DFT results

Compound  System  Theory  Vacuum-level shift upon adsorption (vs. the adsorbate-free surface) [eV]
α-cristobalite SiO2 (101) with silanol number αOH = 4.9 nm⁻² (single silanols)  intact adsorbed SnF4, surface concentration Γ = 0.61 nm⁻²  r²SCAN on r²SCAN+rVV10 geometries  0.68